First-principles data

## In-Ga-Zn oxide (amorphous, 3:1:2 metal atomic ratio), In atom (neighbours O at 2.07, 2.09, 2.09, 2.30 and 2.37 Å; nearest metal Zn at 2.87 Å; 4.83 Å from the defect) at an O vacancy (charge +1; the missing O was bonded to 3 In and 1 Zn; nearest metals Zn at 1.7 Å, In at 2.1 Å, In at 2.4 Å, In at 2.7 Å and In at 3.4 Å)
r²SCAN results
remark: not checked against measurements; a learned potential made the glass; it may ionize in a larger cell; this method's Ga and In couplings were 30 to 70% too small in two measured radicals; the isotropic part lacks core polarization; this form is never the stable one in HSE06
isotropic ¹¹⁵In hyperfine coupling: 152 MHz
principal ¹¹⁵In hyperfine value (smallest in size): 151 MHz
principal ¹¹⁵In hyperfine value (middle in size): 152 MHz
principal ¹¹⁵In hyperfine value (largest in size): 154 MHz

## In-Ga-Zn oxide (amorphous, 3:1:1 metal atomic ratio), In atom (neighbours O at 2.14, 2.16, 2.18 and 2.22 Å; nearest metal Zn at 2.96 Å; 2.17 Å from the defect) at an O vacancy (charge +1; the missing O was bonded to 4 In; nearest metals In at 2.1 Å, In at 2.2 Å, In at 2.5 Å, In at 2.6 Å and In at 3.6 Å)
HSE06 on r2SCAN geometries results
remark: not checked against measurements; a learned potential made the glass; the structure isn't a minimum in HSE06; this method's Ga and In couplings were 30 to 70% too small in two measured radicals; the isotropic part lacks core polarization; this form is never the stable one in HSE06
isotropic ¹¹⁵In hyperfine coupling: 1619 MHz
principal ¹¹⁵In hyperfine value (smallest in size): 1571 MHz
principal ¹¹⁵In hyperfine value (middle in size): 1572 MHz
principal ¹¹⁵In hyperfine value (largest in size): 1715 MHz

## amorphous In-Ga-Zn oxide (In:Ga:Zn = 4:2:3), In atom (neighbours O at 2.02, 2.14, 2.16, 2.20 and 2.24 Å; nearest metal Zn at 2.99 Å; 2.41 Å from the defect) at an O vacancy (charge +1; the missing O was bonded to 4 In; nearest metals In at 2.2 Å, In at 2.3 Å, In at 2.4 Å, In at 2.5 Å and In at 3.2 Å)
LAK on r2SCAN geometries results
remark: not checked against measurements; a learned potential made the glass; it may ionize in a larger cell; the isotropic part lacks core polarization; this form is never the stable one in HSE06
isotropic ¹¹⁵In hyperfine coupling: 523 MHz
principal ¹¹⁵In hyperfine value (smallest in size): 504 MHz
principal ¹¹⁵In hyperfine value (middle in size): 505 MHz
principal ¹¹⁵In hyperfine value (largest in size): 559 MHz

## amorphous indium zinc oxide with an atomic In:Zn ratio of 1:1, In atom (neighbours O at 2.01, 2.07, 2.11 and 2.14 Å; nearest metal In at 3.14 Å; 2.53 Å from the defect) at an O vacancy (charge +1; the missing O was bonded to 3 In and 1 Zn; nearest metals In at 2.1 Å, In at 2.5 Å, Zn at 2.6 Å, In at 2.9 Å and Zn at 3.4 Å)
r²SCAN results
remark: not checked against measurements; a learned potential made the glass; it may ionize in a larger cell; this method's Ga and In couplings were 30 to 70% too small in two measured radicals; the isotropic part lacks core polarization; this form is never the stable one in HSE06
isotropic ¹¹⁵In hyperfine coupling: 259 MHz
principal ¹¹⁵In hyperfine value (smallest in size): 243 MHz
principal ¹¹⁵In hyperfine value (middle in size): 247 MHz
principal ¹¹⁵In hyperfine value (largest in size): 286 MHz